Computed values

NiAs-type nickel polonide; DFT (r2SCAN); density: 11.01 g cm⁻³; cohesive energy: 3.35 eV/atom; density of states at the Fermi energy: 0.61 per eV per atom
Ti4TaN4 (I4/m); r²SCAN+rVV10; particle elongation (Gibbs–Wulff construction): 1; ECS flatness: 1.067; percentage area of the main crystallographic form in the equilibrium habit: 65 %; weighted surface energy of the Wulff shape: 2.05 J/m^2; formation energy of a 5 nm nanoparticle: -1.568 eV/atom; equilibrium morphology sphericity: 0.81
Be2Sn2As3P (C2); hybrid DFT (HSE06); calculated Eg^dir: 1.52 eV; calculated fundamental gap including spin–orbit effects: 1.24 eV
Ti3Co5 (Cmmm); DFT (r2SCAN); particle elongation (Gibbs–Wulff construction): 1; ECS flatness: 1.01; weighted surface energy of the Wulff shape: 2.428 J/m^2; formation energy of a 5 nm nanoparticle: -0.038 eV/atom; equilibrium morphology sphericity: 0.95